{"formula": "model ruthenium native oxide, disordered RuO2 on Ru(0001), OH density 3.8 per nm²", "case": "reaction WF6 → WF5* + F* (with further changes of bonds), 1.57 nm² surface unit cell", "xc": "RPBE//r2SCAN+rVV10", "remark": "not checked against measurements; its electronic state is in doubt; one patch of a glass that a learned potential made; other bonds change too", "energy of the adsorbed products relative to the separated reactants, with surface annealing [eV]": -0.38}
{"formula": "LaPd3S4", "sg": "Pm-3n", "case": "r2SCAN lattice parameters and atomic positions", "xc": "LAK + Boltzmann transport with a constant relaxation time", "remark": "the same calculation in r2SCAN missed its lab check on Hall coefficients for a constant mean free path; the mean Hall coefficient's sign depends on the scattering that is assumed", "ordinary RH at 295 K (low-field limit, negative if electron-like) [×10⁻¹⁰ m³/C]": -6.67}
{"formula": "a-HfO2 (6.7 OH/nm²)", "case": "band of the O-H stretch of OH bonded to two Hf (the 2nd highest in wavenumber of 3 such; 2 modes per cell), 1.2 nm² supercell", "xc": "r2SCAN+rVV10", "remark": "one small patch, and a learned potential made the glass", "avg. bond length (stretching bonds) [Å]": 0.961, "Cartesian spring constant between the bonded atoms along the internuclear axis [eV/Å²]": 49.6}
{"formula": "reaction Mo((CH3)3CN)* → Mo(CH3C(CH2)(CH3)N)* + H* on Mo(321)", "xc": "optB88-vdW//rev-vdW-DF2", "remark": "this method puts whole depositions too far uphill", "reaction energy with each species adsorbed separately [eV]": -0.35}
{"formula": "InGaZnO4 in a low-density amorphous state at 4.75 g/cm³", "case": "O atom (of a hydroxyl; neighbours In at 2.24 Å (which has 6 O), In at 2.25 Å (6 O), In at 2.26 Å (5 O); H at 0.976 Å; 0.98 Å from the defect) at interstitial H (charge -1; as a hydroxyl; nearest metals In at 2.7 Å, In at 2.8 Å, In at 2.8 Å, Ga at 2.8 Å and Ga at 2.9 Å)", "xc": "r²SCAN", "remark": "such values missed their lab check; a learned potential made the glass; it may ionize in a larger cell; metals trap two of the electrons, and in HSE06 such forms are almost never as stable as charge +1; includes a lasting rearrangement of the glass", "¹⁷O C_Q [MHz]": -5.59, "electric field gradient asymmetry parameter": 0.42}
{"formula": "the gas-phase reaction In(OtBu)3 + H2O → In(OH)(OtBu)2 + tBuOH", "xc": "transition-state theory on r2SCAN-D4//PBE0-D3(BJ)", "remark": "not checked against measurements; the saddle lies below the separated products; the reactants first form a complex; the barrier from the reactants' complex may be much higher; at the collision or kT/h limit", "log10(k′/s⁻¹), with k′ the pseudo-first-order rate constant at 100 Pa co-reactant and 300 °C": 6.9, "log10(k′/s⁻¹), with k′ the pseudo-first-order rate constant at 100 Pa co-reactant and 400 °C": 6.9}
{"formula": "bare Si(100), with buckled dimers (p(2×2))", "case": "Xe atom (no bond to the surface) of reacted XeF2 (split into Xe (with no bond to the surface) and 2 × F (on Si)), coverage 0.85 per nm²", "xc": "r2SCAN ΔSCF on r2SCAN+rVV10 geometries", "remark": "its lab check passed, but had no case like this; other products may be lower", "Xe 3d5/2 BE (vs. E_vac of the adsorbate-free surface, one-point calibration to experiment) [eV]": 675.37}
{"formula": "Ge (Fd-3m) with Ga on 3.12% of the Ge sites (1.4×10²¹ cm⁻³)", "case": "periodic array of neutral dopants, at the undoped r2SCAN lattice, no spin-orbit coupling, conduction band edge taken at L", "xc": "HSE06 on r2SCAN geometries", "remark": "this method missed its lab check", "optical bandgap increase with EF lowered rigidly in the undoped host bands to give the same hole count [eV]": 0.883, "optical effective mass of the undoped host at the same hole concentration in the rigid-band approximation [m₀]": 0.318, "bare plasma frequency ωp of the pristine host under rigid-band p-type doping to the same carrier density [eV]": 2.44}
{"formula": "[Hf(C2H5O2)(OH)3(H2O)] in water", "case": "distorted octahedral, singlet, ligand bound by 1 alcohol O and 1 alcohol OH, protonated at coordinated alcohol O; ligand, in any protonation state: ethylene glycol", "xc": "ωB97M-V/SMD//B3LYP-D4 with no outer waters", "HOMO level [eV]": -9.891, "orbital energy of the possibly diffuse LUMO [eV]": 0.705, "Gibbs energy of solvation in a continuum solvent [kJ mol⁻¹]": -180.3, "electric dipole moment [D]": 14.64}
{"formula": "β-trisilicon tetranitride", "sg": "P63/m", "case": "calculated under the RTA at a temperature of 300 K", "xc": "PBEsol (partly with r2SCAN force constants) + Boltzmann transport (3- and 4-phonon and isotope scattering)", "remark": "this method makes the pure crystal's conductivity far too high", "phonon mean free path at 10% cumulative thermal conductivity [nm]": 35, "phonon mean free path at 50% cumulative thermal conductivity [nm]": 210, "phonon mean free path at 90% cumulative thermal conductivity [nm]": 1600}
{"formula": "nickel disilicide", "case": "loosely packed step along the [11-2] direction on the (111) facet, C1 (fluorite), unreconstructed, vicinal plane: (132), terrace: 7.6 Å wide with a complete Si-Ni-Si top layer, step: one layer high and stoichiometric, edge: most stable in PBEsol at the centre of the chemical potential window, lowest coordination number: 5 (silicon)", "xc": "PBEsol", "remark": "such dipoles came out smaller than the few measured ones", "dipole moment per step-edge period μ_step (positive for a work function decrease) [D]": -0.359}
{"formula": "aqueous speciation reaction [MoOCl(OH)2(H2O)2] + Cl⁻ + H⁺ = [MoOCl2(OH)(H2O)2] + H2O", "xc": "ωB97M-V/C-PCM//B3LYP-D4 with no outer waters and a literature proton hydration energy", "remark": "not checked against measurements, and ωB97M-V/SMD's mean absolute error on binding constants is 8.1 log units", "log K value for the reaction at 25 °C": 0.8}